First-principles data

Cu₂InMnSe₄ in I4̄2m by PBEsol => transverse speed of sound in a polycrystal 1.649 km/s, elastic Debye temperature 196.8 K
AgLi₂PSSe₃ in Cm by SevenNet-0 (machine-learned potential) (remark: doubtful: it relaxed to a cell whose proportions differ from the given one's by over 8%) => transverse speed of sound in a polycrystal 1.171 km/s, elastic Debye temperature 137.3 K